Q: What does HSE give for interstitial H near the interface of amorphous SiO2 on β-Ga2O3(-201) (1.6 Å into the amorphous SiO2 from interface 2, bonded to 1 O at charge +1, bonded to 1 Ga at charge -1, Fermi level at the VBM of β-Ga2O3, against H2 molecules) (remark: one site in one model; the H stays a proton, with its electrons on the stack's own atoms; not checked against measurements)?
A: The formation energy (q = 0) is 2.07 eV.

Q: What does r²SCAN give for interstitial Zn near the interface of amorphous HfO2 on amorphous In3GaZn2O8 (2.7 Å into the amorphous In3GaZn2O8 from interface 2, bonded to 4 O at charge +2, Fermi level at the VBM of amorphous In3GaZn2O8, against hcp Zn) (remark: one site in one model; not checked against measurements)?
A: The formation energy (q = +2) is -3.31 eV.

Q: What does RPBE//rev-vdW-DF2 give for Al(iPr-amd)(C2H5) adsorbed on Al-terminated NiAl(100) (iPr-amd: N,N'-diisopropylacetamidinate) (remark: the same calculation in rev-vdW-DF2 missed its lab check)?
A: The formation energy referenced to solid Al and gas-phase CH4, NH3 and H2 is 8.83 eV.

Q: What does RPBE//rev-vdW-DF2 give for the cyclo-CH2CH2CH2CH2CH2CH2CH2CH adsorption structure on Rh(100) (remark: the same calculation in rev-vdW-DF2 missed its lab check)?
A: The E_form using CH4 gas and H2 gas as references is 7.86 eV.

Task: estimate the rev-vdW-DF2 result for WCl on Si-terminated tetragonal WSi2(112) in the presence of preadsorbed oxygen (14.5 × 10¹⁴ atoms/cm²) (1.24 nm² cell) (remark: this method missed its lab check on clean surfaces; the surface itself rearranges; the layer rearranges into a higher form than its reference, and a lower one may exist; the layer has a lower arrangement that the search missed; may include a further rebuilding of the surface).
Answer: formation energy relative to W(s), HCl(g) and H2(g) 0.21 eV and adsorption energy difference from the bare surface (positive if weaker) 1.25 eV

Q: What does rev-vdW-DF2 give for CHOH on Ru(0001) with 1.9 preadsorbed MeCp ligands per nm² (1.59 nm² cell) (remark: this method missed its lab check on clean surfaces; an adsorbed state may be short-lived)?
A: The formation energy referenced to gas-phase CH4, H2O and H2 is 1.21 eV.

Q: What does r²SCAN give for an Al vacancy in the interfacial region of pseudomorphic Al0.25Ga0.75N on GaN(0001) (1.6 Å into the Al0.25Ga0.75N from interface 1, the Ga face, (0001), of GaN against Al0.25Ga0.75N, at a site bonded to 4 N, Fermi level at the VBM of GaN, against fcc Al) (remark: one site in one model; a broken-symmetry spin state; not checked against measurements)?
A: The formation energy (q = +1) is 9.30 eV.

Task: estimate the RPBE//rev-vdW-DF2 result for cyclo[CH2CH2CH2CH2CH2CH]* on Si/Ti-terminated Ti5Si3(0001) (remark: the same calculation in rev-vdW-DF2 missed its lab check; the program warned about an electronic state).
Answer: E_form using CH4 gas and H2 gas as references 4.92 eV

Q: What does HISS give for near-interface H interstitial in HfSiO4/Si(001) (6.8 Å into the amorphous HfSiO4 from interface 1, the upper (001) face of Si against HfSiO4, bonded to 1 O at charge +1, bonded to 1 Hf at charge -1, Fermi level at the VBM of Si, against H2 molecules) (remark: one site in one model; not checked against measurements)?
A: The formation energy (q = +1) is -0.47 eV and the formation energy (q = -1) is 1.69 eV.

Task: estimate the r²SCAN result for the oxygen vacancy (V_O) close to the interface of indium-terminated InAs(001) with Al2O3 (3.2 Å into the amorphous Al2O3 from interface 2, the lower cation-terminated (001) face of InAs against Al2O3, at a site bonded to 3 Al, Fermi level at the VBM of InAs, against O2 molecules) (remark: one site in one model; includes a wider rearrangement of the stack; a nearby site is lower; a lower state of another sort isn't counted; a lower structure may be missing; not checked against measurements).
Answer: formation energy (q = +2) 2.74 eV

Task: estimate the r2SCAN+rVV10//rev-vdW-DF2 result for Hf(NH2)CpCl adsorbed on Hf/N-terminated HfN(100) (remark: the same calculation in rev-vdW-DF2 missed its lab check).
Answer: formation energy relative to Hf(s), CH4(g), HCl(g), NH3(g) and H2(g) 0.34 eV

Q: What does optB88-vdW//rev-vdW-DF2 give for Rh(CO) adsorbed on (110)-oriented, Al/Rh-terminated RhAl after prior adsorption of 5.9 Al(CH3) per nm² (1.01 nm² cell) (remark: the same calculation in rev-vdW-DF2 missed its lab check on clean surfaces)?
A: The formation energy referenced to solid Rh and gas-phase CH4, H2O and H2 is -0.36 eV and the adsorption energy difference from the bare surface (positive if weaker) is -1.93 eV.

Q: What does RPBE//rev-vdW-DF2 give for oxygen adatom on CO-precovered iridium (111) (3.9 × 10¹⁴ CO per cm²) (1.03 nm² cell) (remark: the same calculation in rev-vdW-DF2 missed its lab check on clean surfaces)?
A: The E_form using H2O gas and H2 gas as references is 0.92 eV and the adsorption energy difference from the bare surface (positive if weaker) is 0.07 eV.

Q: What does r2SCAN+rVV10//rev-vdW-DF2 give for SiH3SiH2 adsorbed on Si-terminated tetragonal MoSi2(112) precovered with 4.8 Cl per nm² (1.24 nm² cell) (remark: the same calculation in rev-vdW-DF2 missed its lab check on clean surfaces; the surface itself rearranges; the layer rearranges into a higher form than its reference, and a lower one may exist)?
A: The E_form using SiH4 gas and H2 gas as references is -0.40 eV and the adsorption energy difference from the bare surface (positive if weaker) is 0.56 eV.

Task: estimate the RPBE//rev-vdW-DF2 result for CH2CH2OH on Mo(110) with 4.5 preadsorbed N(CH3)2 per nm² (1.12 nm² cell) (remark: the same calculation in rev-vdW-DF2 missed its lab check on clean surfaces; the layer rearranges into a higher form than its reference, and a lower one may exist).
Answer: formation energy referenced to gas-phase CH4, H2O and H2 3.45 eV and adsorption energy difference from the bare surface (positive if weaker) 1.26 eV

Task: estimate the RPBE//rev-vdW-DF2 result for CH3N(CH2)CHC(CH2)O on (010)-oriented NiSi with a mixed Ni/Si terminating layer (crystal axes chosen so that b < a < c) (remark: the same calculation in rev-vdW-DF2 missed its lab check).
Answer: E_f (vs. CH4(g), H2O(g), NH3(g), H2(g)) 5.94 eV

Task: estimate the optB88-vdW//rev-vdW-DF2 result for atomic H adsorbed on Si-terminated CoSi2(111) precovered with 3.4 (EtCp) per nm² (1.49 nm² cell) (remark: the same calculation in rev-vdW-DF2 missed its lab check on clean surfaces; the layer has a lower arrangement that the search missed).
Answer: formation energy referenced to gas-phase H2 -0.46 eV

Task: estimate the HISS result for H_i near the a-HfO2/1L-WSe2 interface (5.3 Å into the amorphous HfO2 from interface 1, bonded to 1 O at charge +1, bonded to 3 Hf at charge -1, Fermi level at the VBM of monolayer WSe2, against H2 molecules) (remark: one site in one model; not checked against measurements).
Answer: formation energy (q = 0) 2.71 eV and formation energy (q = -1) 2.56 eV

Task: estimate the r2SCAN+rVV10//rev-vdW-DF2 result for cyclo[C(O)CCHCH2CHCCH2CH2] adsorbed on Pt(111) (remark: the same calculation in rev-vdW-DF2 missed its lab check).
Answer: formation energy referenced to gas-phase H2O, CH4 and H2 8.25 eV

Q: What does r²SCAN give for V_C close to the interface between nitrided SiO2 and the polar faces of 4H-SiC (1.3 Å into the 4H-SiC from interface 1, the Si face, (0001), of 4H-SiC against nitrided SiO2, at a site bonded to 4 Si, Fermi level at the VBM of 4H-SiC, against graphite) (remark: one site in one model; not checked against measurements)?
A: The formation energy (q = 0) is 4.18 eV, the formation energy (q = -1) is 6.56 eV and the formation energy (q = -2) is 9.25 eV.

Q: What does r2SCAN+rVV10//rev-vdW-DF2 give for SiHCl2 adsorbed on Si-terminated MnP-type RhSi(011) (axes b < a < c) precovered with 4.4 CH2CHCH2 per nm² (1.58 nm² cell) (remark: the same calculation in rev-vdW-DF2 missed its lab check on clean surfaces; the layer rearranges into a higher form than its reference, and a lower one may exist)?
A: The formation energy referenced to gas-phase HCl, SiH4 and H2 is -2.20 eV.

Q: What does optB88-vdW//rev-vdW-DF2 give for CH2OH on Al/Cu-terminated θ-CuAl2(101) (remark: the same calculation in rev-vdW-DF2 missed its lab check)?
A: The formation energy referenced to gas-phase CH4, H2O and H2 is 0.93 eV.

Task: estimate the rev-vdW-DF2 result for atomic C adsorbed on Al-terminated γ-TiAl(110) precovered with 13.9 N per nm² (1.37 nm² cell) (remark: this method missed its lab check on clean surfaces; the surface itself rearranges; the layer rearranges into a higher form than its reference, and a lower one may exist; the layer has a lower arrangement that the search missed; may include a further rebuilding of the surface).
Answer: E_form using CH4 gas and H2 gas as references 0.79 eV and adsorption energy difference from the bare surface (positive if weaker) -0.45 eV

Task: estimate the rev-vdW-DF2 result for Ni(PF3) on Al-terminated Ni2Al3(10-11) (remark: this method missed its lab check).
Answer: formation energy referenced to solid Ni and gas-phase HF, PH3 and H2 -3.11 eV